Calculated properties

Cs2P2Se6Sn (space group P21/c), on the r2SCAN+rVV10 structure / PBE0 / theoretical E_g 3.4 eV; vs lab value: band gap = 2.06 eV (monoclinic)
carbon (space group Fd-3m) / PBE+D3 (remark: without LO-TO splitting) / ω_max(Γ) 1306 cm^-1; vs lab value: highest zone-centre phonon = 1332 cm⁻¹ (diamond, single crystal, Raman)
CsCl-type thallium(I) bromide (space group Pm-3m) / rev-vdW-DF2 (remark: without LO-TO splitting) / ω_max(Γ) 41 cm^-1; vs lab value: zone-centre TO phonon = 43 cm⁻¹ (table mostly at 300 K)
buetschliite (C2CaK2O6) / rVV10 / heat of formation -2.2 eV per atom
europium hexaboride (space group Pm-3m) / LDA / unit-cell parameter a 4.089 Å; vs lab value: a = 4.185 Å (cubic)
c-boron nitride / B3LYP / zone-centre transverse optical phonon frequency 1052 cm^-1; vs lab value: zone-centre TO phonon = 1065 cm⁻¹ (zincblende, polycrystal, polished compact, damped oscillator fit, infrared reflectivity)
BaV2O6·H2O (space group P212121) / r²SCAN / unit-cell parameter a 7.412 Å / b lattice parameter 9.024 Å / cell length c 9.834 Å
Mn2Ta Laves phase / PBEsol / unit-cell parameter a 4.747 Å / cell length c 7.813 Å; vs lab value: a = 4.858, c = 7.956 Å (MgZn2 type (C14))